Computed values

Crystal & Space group & Functional & Ionisation energy by HSE06 [eV] & Electron affinity by HSE06 [eV] \\
\hline
orthorhombic Ba3SiO(100) slab & No. 62 & HSE06, as a correction to r2SCAN & 1.70 & 1.04 \\